Calculated properties

AlB3N4 [P3m1], (11-20) surface, 6.8 Å film; LAK (remark: doubtful: it includes the strain energy of another functional's geometry); E_surf: 0.95 J m-2
hexagonal Sr6AlGaN6 [P-6], neutral nitrogen-site vacancy (next to 1 Ga), 28-atom supercell, referenced to the pure elements; r2SCAN+rVV10; defect formation enthalpy ΔHf: 1.78 eV
HfZrTi2O8 [C222]; MACE-MPA-0 (machine-learned potential); formation energy per atom: -3.39 eV per atom
hexagonal Ta3WN4 [P-6m2], bismuth-on-tungsten substitution, 1 in every 4 substituted; WC; electronic density of states near the Fermi level (within about 0.4 eV): 0.136 states/eV per atom
tetragonal LiBeAs(100) surface [P4/nmm], thickness t = 9.4 Å; HSE06@PBE; valence band maximum below the vacuum level: 4.55 eV
monoclinic In5GaAl2P6As2 [Cm]; SevenNet-l3i5 (machine-learned potential); longitudinal sound speed in the polycrystalline material: 4.917 km/s; speed of sound (shear waves, polycrystal): 2.810 km/s; ΘD (elastic): 318.4 K
orthorhombic PdPt5Ge3 [Amm2]; MACE-MPA-0 (machine-learned potential); volume per atom: 15.7 Å³/atom
trigonal Zn3SeTe2 [P3m1], neutral selenium-on-tellurium antisite (site 1 of 2), 24-atom supercell, referenced to the pure elements; DFT-PBE; defect formation enthalpy ΔHf: -0.44 eV
monoclinic WTi3Si2Ge2 [Pm], zinc-on-silicon substitution (next to 6 Si, 5 Ti and 1 W), 1 in every 8 substituted; DFT-r2SCAN; electronic density of states near the Fermi level (within about 0.4 eV): 0.572 states/eV per atom
orthorhombic TiCuAl4(010) surface [Amm2], thickness t = 7.9 Å; EAM (force field); E_surf: 1.12 J m-2
MnCoAs [Pmm2], (100) surface, 5.3 Å film; DFT-PBEsol; electronic density of states near the Fermi level (within about 0.2 eV): 0.866 states/eV per atom; spin polarisation near the Fermi level: -37.20 %; highest spin moment of any atom: 3.526 μ_B
rhombohedral Mg2Zn3S4Se [R3m]; DFT-PBEsol; cell parameter a: 3.897 Å; unit cell dimension c: 48.18 Å
HfSiTe [P4/nmm], (100) surface, 3.7 Å film; WC; calculated energy gap: 0.00 eV
beta-Ge3N4 [P63/m], (0001) surface, 4.7 Å film; HSE06@PBE; calculated energy gap: 1.25 eV
Mg2SnSiO6 [R3], neutral Mg-on-Sn antisite, 40-atom cell, from the pure elements; DFT (LDA) (remark: doubtful: it includes the strain energy of another functional's geometry); defect formation enthalpy ΔHf: 1.65 eV
half-Heusler TiCoSb(110) surface, thickness t = 12.5 Å; DFT-r2SCAN; conduction band minimum below the vacuum level: 4.07 eV
HfZrN2 [P4/mmm]; DFT-PBEsol; elastic modulus C13: 108.8 GPa; elastic modulus C33: 619.5 GPa; elastic modulus C44: 124.2 GPa; νH: 0.253; longitudinal sound speed in the polycrystalline material: 6.853 km/s; speed of sound (shear waves, polycrystal): 3.940 km/s
wurtzite ZnO [P63mc], (10-10) surface, 8.5 Å film; HSE06@PBE; calculated direct band gap: 2.630 eV; vs observed: bulk ZnO (P63mc): band gap 3.37 eV (300 K)
orthorhombic YAlGe(100) surface [Cmcm], thickness t = 8.1 Å; DFT-PBE; average nearest-neighbor distance: 2.772 Å; z_max − z_min of the slab's atomic positions: 6.141 Å; minimum atomic pair distance r_min: 2.688 Å
alpha-SnO [P4/nmm], freestanding sheet, 3-layer; RPBE+D3; valence band maximum below the vacuum level: 4.18 eV; vs observed: SnO (P4/nmm): ionisation energy 4.65 eV (film, p-type, measured in air, photoelectron spectroscopy in air)
monoclinic Ga4PAs2Sb [Cm]; PET-OMAD-S (machine-learned potential) (remark: without LO-TO splitting); ω_max(Γ): 344 cm-1
tetragonal Y2Si3N4O3(100) surface [P-42_1m], thickness t = 3.8 Å; LAK (remark: doubtful: it includes the strain energy of another functional's geometry); E_surf: 1.98 J m-2
TaSi2, (0001) slab, thickness t ≈ 9 Å; DFT-PBE; electronic density of states near the Fermi level (within about 0.2 eV): 0.798 states/eV per atom
alpha-quartz SiO2; DFT-PBEsol; static dielectric constant: 4.6; vs observed: static permittivity 4.4 (α-quartz)